Computed values

PBEsol on HSE06 geometries gives Ca_In in cubic indium sesquioxide (charge 0, spin 1/2, on the In site with 6 O at a mean 2.18 Å, about C1 symmetry, nucleus: In with 6 O at 2.13 to 2.29 Å, 4.83 Å from the atom with the most spin) (remark: a lower, rearranged state exists) a quadrupolar coupling constant CQ of ¹¹⁵In of -95.2 MHz and a N↑ − N↓ in the atom's Voronoi cell of 0.002 electrons.